Task: estimate the DFT-r2SCAN result for the Mo_V defect in C1 N2 V1 Zr2 (P3m1) (substituted fraction x = 1/4) (remark: doubtful: it includes the strain energy of another functional's geometry).
Answer: substitution energy 1.10 eV

Q: What does r²SCAN+SOC give for the Mg_Ag defect in Ag1 Ir1 Mo5 Ti1 (Pmm2) (substituted fraction x = 1/4)?
A: The substitution energy is -0.49 eV.

Task: estimate the DFT-PBEsol result for the Ge_Co defect in B2 CoGa (substituted fraction x = 1/16).
Answer: substitution energy 2.60 eV

Task: estimate the r²SCAN+rVV10 result for P substituting for Se (site 3 of 3) in Sc6BSe5 (C2/m) (1 in 15).
Answer: substitution energy 0.37 eV

Q: What does DFT-HSE06 give for Si substituting for Ga (site 1 of 3) in La2Pd3InGa4 (C222) (1 in 12) (remark: doubtful: it includes the strain energy of another functional's geometry)?
A: The substitution energy is -0.14 eV.

Task: estimate the DFT-r2SCAN result for the Se_O defect in Ba2 O6 Sn1 Zr1 (Fm-3m) (substituted fraction x = 1/24).
Answer: substitution energy 5.54 eV

Q: What does optB88-vdW give for the Li_Mg defect (4-fold site) in Mg3 Nb6 O11 (P-3m1) (substituted fraction x = 1/9) (remark: doubtful: it includes the strain energy of another functional's geometry)?
A: The substitution energy is 0.76 eV.

Q: What does r²SCAN-L give for Pt substituting for Ag in AgTaS3 (Cmcm) (1 in 6) (remark: doubtful: it includes the strain energy of another functional's geometry)?
A: The substitution energy is 1.13 eV.

Task: estimate the DFT-r2SCAN result for Ga substituting for Ge in CaB2GeO6 (R-3) (1 in 4).
Answer: substitution energy 1.77 eV

Task: estimate the PET-OMat-S (machine-learned potential) result for Cl substituting for N (site 2 of 3) in Ti8N4O (P-4m2) (1 in 8).
Answer: substitution energy 3.97 eV

Task: estimate the DFT-HSE06 result for the Pb_Cu defect in Al3 Cu2 (P-3m1) (substituted fraction x = 1/12).
Answer: substitution energy 3.31 eV

Q: What does rVV10 give for the S_I defect in Be1 I4 Zn1 (C2) (substituted fraction x = 1/24) (remark: doubtful: it relaxed to a cell whose proportions differ from the given one's by over 8%)?
A: The substitution energy is 1.34 eV.